Formula	Symmetry	Theory	ΔEf [eV per atom]
AgMg4P3	Imm2, No. 44	HSEsol	-0.6